Compound	Symmetry	Theory	Unscreened Drude ħω_p [eV]	Lowest-energy plasmon [eV]	Percentage of solar radiation absorbed by an opaque slab [%]	Luminous transmittance T_lum for a 10 nm thin film [%]	Average interband ε₂ between 800 and 2500 nm
Sc2Rh6P (scandium rhodium phosphide)	Fm-3m	r²SCAN	4.30	10.48	42	17	25